First-principles data

GeSiS2Se2 (P1), P1 order with 58% unlike pairs by GGA-PBE (remark: doubtful: it includes the strain energy of another functional's geometry) → energy relative to the C2 order with 67% unlike pairs 0.179 meV/atom